First-principles data

When a neutral missing antimony atom in trigonal CsKCd2Sb2 (P-3m1, #164) (24-atom cell) is calculated with PBEsol (remark: doubtful), the net spin magnetisation per cell is 0.333 μ_B and the largest on-site spin moment is 0.023 μ_B.
We ran BEEF-vdW on a neutral missing bromine atom in monoclinic Ba2CN2BrI (Cm, #8) (28-atom cell) and found that its net spin magnetisation per cell is 1 μ_B and its largest on-site spin moment is 0.022 μ_B.
When a rubidium substitutional on barium in triclinic BaZnP2O7 (P-1, #2) (1 in 4) is calculated with PBEsol, the net spin magnetisation per cell is 0.977 μ_B and the largest on-site spin moment is 0.060 μ_B.
When a neutral Ca vacancy in CaB2S4 (Cc) (42-atom cell) is calculated with r2SCAN (remark: doubtful: two programs disagree under PBEsol), the net spin magnetisation per cell is 2 μ_B.
When P substituting for O in Rb3WO3F3 (R3) (1 in 9) is calculated with r2SCAN, the net spin magnetisation per cell is 1 μ_B and the largest on-site spin moment is 0.482 μ_B.
When a cadmium substitutional on aluminum in orthorhombic CsAlSe2 (Ama2, #40) (1 in 8) is calculated with r2SCAN, the net spin magnetisation per cell is 0.997 μ_B and the largest on-site spin moment is 0.083 μ_B.
We ran LDA on a nickel substitutional on boron in wurtzite BN (1 in 36) and found that its net spin magnetisation per cell is 3 μ_B and its largest on-site spin moment is 1.474 μ_B.
When a molybdenum substitutional on ruthenium in 6H-perovskite Ba3CaRu2O9 (1 in 4) is calculated with PBEsol (remark: not the ground state), the net spin magnetisation per cell is 6 μ_B and the largest on-site spin moment is 1.129 μ_B.
When a neutral Rh-on-Mg antisite in MgZrRhAl (F-43m) (32-atom cell) is calculated with HSE06 (remark: doubtful), the net spin magnetisation per cell is 0.250 μ_B and the largest on-site spin moment is 0.101 μ_B.
When a neutral missing magnesium atom (site 1 of 2) in monoclinic Mg2Cd3ZnSe6 (Cm, #8) (36-atom cell) is calculated with HSE06 (remark: doubtful), the net spin magnetisation per cell is 2 μ_B.
We ran r2SCAN+rVV10 on S substituting for I in a sheet of Ca2MnI6 (1 in 24) and found that its net spin magnetisation per cell is 19 μ_B and its largest on-site spin moment is 4.661 μ_B.
When a neutral Mg vacancy in MgS (F-43m) (54-atom cell) is calculated with PBEsol, the net spin magnetisation per cell is 2 μ_B and the largest on-site spin moment is 0.262 μ_B.
We ran DD-r2SCANH on an iridium substitutional on palladium in trigonal ZrPd2O6 (P-31m, #162) (1 in 6) and found that its net spin magnetisation per cell is 1 μ_B.
We ran r2SCAN on neutral antisite silicon on the aluminum sublattice in monoclinic Al2Si2O7 (P21/c, #14) (44-atom cell) and found that its net spin magnetisation per cell is 1 μ_B and its largest on-site spin moment is 0.188 μ_B.
When an antimony substitutional on silicon in HP3-SiS2 (1 in 8) is calculated with mBEEF, the net spin magnetisation per cell is 0.997 μ_B and the largest on-site spin moment is 0.132 μ_B.
We ran PBEsol on La substituting for Hf (site 2 of 2) in HfSnO4 (Pmmm) (1 in 4) (remark: doubtful) and found that its net spin magnetisation per cell is 0.402 μ_B and its largest on-site spin moment is 0.060 μ_B.
When a niobium substitutional on silicon (site 2 of 2) in alpha-Si3N4 (1 in 24) is calculated with optB86b-vdW, the net spin magnetisation per cell is 1.001 μ_B.
We ran rMS-RPBEl on an iron substitutional on aluminum in orthorhombic In2Al2P3As (Cmm2, #35) (1 in 8) and found that its net spin magnetisation per cell is 5.003 μ_B and its largest on-site spin moment is 3.544 μ_B.
We ran r2SCAN on neutral lithium at an interstitial site in rhombohedral ScCr2AlO6 (R3, #146) (40-atom cell) and found that its net spin magnetisation per cell is 23 μ_B and its largest on-site spin moment is 2.561 μ_B.
When a neutral Pd vacancy (site 5 of 5) in MnPd14Ga (P4/mmm) (32-atom cell) is calculated with HSE06 (remark: doubtful), the net spin magnetisation per cell is 15.78 μ_B.
We ran PBEsol on a sulfur substitutional on arsenic in orthorhombic Rb2GeAs2 (Ibam, #72) (1 in 12) (remark: doubtful: it relaxed to a cell whose proportions differ from the given one's by over 8%) and found that its net spin magnetisation per cell is 1 μ_B and its largest on-site spin moment is 0.087 μ_B.
When a neutral missing bismuth atom in rhombohedral Cd2AlBiO6 (R3, #146) (40-atom cell) is calculated with PBEsol+D3(BJ), the net spin magnetisation per cell is 5.001 μ_B and the largest on-site spin moment is 0.553 μ_B.
We ran r2SCAN+D3(BJ) on an aluminum substitutional on platinum (site 2 of 2) in monoclinic HfPt3S8 (C2/m, #12) (1 in 9) (remark: doubtful) and found that its net spin magnetisation per cell is 0.283 μ_B and its largest on-site spin moment is 0.053 μ_B.
We ran PBEsol on an indium substitutional on zinc in tetragonal Sc4Co3Zn (P4/mmm, #123) (1 in 4) (remark: doubtful: two programs disagree under PBEsol) and found that its net spin magnetisation per cell is 2.703 μ_B.
When a bromine substitutional on sulfur (site 6 of 8) in trigonal HfSn2PtS8 (P3m1, #156) (1 in 24) is calculated with LDA (remark: doubtful), the net spin magnetisation per cell is 0.103 μ_B and the largest on-site spin moment is 0.009 μ_B.
We ran r2SCAN+rVV10 on a fluorine substitutional on oxygen in orthorhombic FrCuO (Cmcm, #63) (12.5% F) (remark: doubtful) and found that its net spin magnetisation per cell is 0.259 μ_B and its largest on-site spin moment is 0.032 μ_B.
When a gallium substitutional on germanium in tetragonal Y2GeMoO8 (I-4, #82) (1 in 4) is calculated with r2SCAN, the net spin magnetisation per cell is 1 μ_B and the largest on-site spin moment is 0.170 μ_B.
When neutral antisite molybdenum on the niobium sublattice (site 2 of 2) in trigonal ZrNb2MoS8 (P3m1, #156) (36-atom cell) is calculated with HISS (remark: doubtful), the net spin magnetisation per cell is 4.01 μ_B.
We ran r2SCAN on a scandium substitutional on calcium in B1 CaO (12.5% Sc) (remark: doubtful) and found that its net spin magnetisation per cell is 0.195 μ_B and its largest on-site spin moment is 0.060 μ_B.
When Cr substituting for Re in Cs3ReO4 (Imm2) (1 in 4) is calculated with r2SCAN+rVV10, the net spin magnetisation per cell is 1 μ_B and the largest on-site spin moment is 0.797 μ_B.
We ran r2SCAN on Ti substituting for In in InPO4 (I41/amd) (1 in 8) and found that its net spin magnetisation per cell is 1 μ_B and its largest on-site spin moment is 0.852 μ_B.
We ran PBEsol on a cadmium substitutional on titanium in orthorhombic BaTiO3 (Amm2, #38) (8.33% Cd) (remark: doubtful: the moment doesn't fit the electron count, so bands are partly filled on this k-mesh) and found that its net spin magnetisation per cell is 1.474 μ_B and its largest on-site spin moment is 0.068 μ_B.